First-principles data

Calculations on SrNi$_{2}$Ge [P6$_{3}$/mmc] with GGA-PBEsol yield a ΔE$_{f}$ of -0.43 eV atom⁻¹.
Calculations on MoNi$_{2}$ [Fd$\bar{3}$m] with r²SCAN yield a ΔE$_{f}$ of 0.02 eV atom⁻¹.
Calculations on W$_{3}$Ni$_{2}$ [C2/m] with rev-vdW-DF2 (remark: doubtful: it includes the strain energy of another functional's geometry) yield a ΔE$_{f}$ of 0.03 eV atom⁻¹.
Calculations on YScIn$_{2}$N$_{4}$ [Cmmm] with rVV10 (remark: doubtful: it includes the strain energy of another functional's geometry) yield a ΔE$_{f}$ of -0.79 eV atom⁻¹.
With DFT-LDA, we obtain for ScGaAl$_{2}$N$_{4}$ [Pm] (remark: doubtful: it includes the strain energy of another functional's geometry) a ΔE$_{f}$ of -1.46 eV atom⁻¹.
Calculations on Ta$_{3}$Mo$_{3}$Al$_{2}$C$_{4}$ [P$\bar{3}$m1] with GGA-PBEsol yield a ΔE$_{f}$ of -0.37 eV atom⁻¹.
In experiments on AgCN (R3m), the formation enthalpy is 33.8 kcal/mol, or 0.489 eV/atom (298 K). Calculations on AgCN [P6mm] with r²SCAN (remark: doubtful: it includes the strain energy of another functional's geometry) yield a ΔE$_{f}$ of 0.44 eV atom⁻¹.
With r2SCAN+rVV10, we obtain for PtNiAl$_{2}$ [I$\bar{4}$m2] a ΔE$_{f}$ of -0.79 eV atom⁻¹.
Calculations on CuAg$_{3}$ [Pm$\bar{3}$m] with GGA-PBEsol yield a ΔE$_{f}$ of 0.07 eV atom⁻¹.
Calculations on Co$_{3}$RuGeSi$_{3}$ [R3] with PET-OMat-S (machine-learned potential) yield a ΔE$_{f}$ of -0.49 eV atom⁻¹.
With SCAN, we obtain for PtAg2 [I4/mmm] a ΔE$_{f}$ of 0.00 eV atom⁻¹.
Calculations on InAl$_{3}$P$_{3}$Sb [P3m1] with HSE yield a ΔE$_{f}$ of -0.45 eV atom⁻¹.
Calculations on RhPt$_{4}$Au$_{4}$ [I4/mmm] with HSE yield a ΔE$_{f}$ of 0.08 eV atom⁻¹.
With HSE, we obtain for Co$_{2}$N [Pnnm] a ΔE$_{f}$ of 0.56 eV atom⁻¹.
With optB88-vdW, we obtain for Mg$_{3}$Zn$_{4}$O$_{7}$ [R3m] (remark: doubtful: it includes the strain energy of another functional's geometry) a ΔE$_{f}$ of -2.22 eV atom⁻¹.
Calculations on YSeO3F [P21/m] with GGA-PBEsol yield a ΔE$_{f}$ of -2.45 eV atom⁻¹.
Calculations on YAgS$_{2}$ [P2/m] with vdW-DF2 yield a ΔE$_{f}$ of -1.56 eV atom⁻¹.
With DFT-LDA, we obtain for NaInTe$_{2}$ [C2] (remark: doubtful: it includes the strain energy of another functional's geometry) a ΔE$_{f}$ of -0.50 eV atom⁻¹.
Calculations on NaCs$_{4}$NBr$_{2}$ [R$\bar{3}$m] with vdW-DF-C09 (remark: doubtful: it includes the strain energy of another functional's geometry) yield a ΔE$_{f}$ of -0.90 eV atom⁻¹.
With GGA-PBEsol, we obtain for HfPtGe [P$\bar{6}$2m] a ΔE$_{f}$ of -0.91 eV atom⁻¹.
With PET-OMat-S (machine-learned potential), we obtain for In$_{2}$Ga$_{2}$Al$_{3}$P$_{7}$ [R3m] a ΔE$_{f}$ of -0.43 eV atom⁻¹.
Calculations on BaMgGe [Pnma] with GAM (remark: doubtful: it relaxed to a cell whose proportions differ from the given one's by over 8%) yield a ΔE$_{f}$ of -0.12 eV atom⁻¹.
Calculations on YInOSe2 [P4/nmm] with GGA-PBEsol yield a ΔE$_{f}$ of -1.80 eV atom⁻¹.
With MACE-MPA-0 (machine-learned potential), we obtain for NaLiSe [R$\bar{3}$m] a ΔE$_{f}$ of -1.04 eV atom⁻¹.
Calculations on LaMo$_{2}$Si$_{2}$C [P4/mmm] with HSE yield a ΔE$_{f}$ of -0.53 eV atom⁻¹.
With PET-OMat-S (machine-learned potential), we obtain for Y2ScAg [P4mm] a ΔE$_{f}$ of -0.12 eV atom⁻¹.
Calculations on Na$_{3}$TaS$_{2}$Se$_{2}$ [Fmm2] with GGA-PBEsol yield a ΔE$_{f}$ of -1.03 eV atom⁻¹.
Calculations on YCuSn [P63mc] with GGA-PBEsol yield a ΔE$_{f}$ of -0.67 eV atom⁻¹.
With vdW-DF-C09, we obtain for Mo$_{2}$RhAl$_{9}$ [P312] (remark: doubtful: it includes the strain energy of another functional's geometry) a ΔE$_{f}$ of -0.27 eV atom⁻¹.
With optPBE-vdW, we obtain for Zn$_{2}$CdSe$_{3}$ [I2$_{1}$2$_{1}$2$_{1}$] a ΔE$_{f}$ of -0.54 eV atom⁻¹.
With AM05, we obtain for RbLi2Sb [R-3m] a ΔE$_{f}$ of -0.52 eV atom⁻¹.
Calculations on NbTi3C2 [Pm] with N12 yield a ΔE$_{f}$ of -0.64 eV atom⁻¹.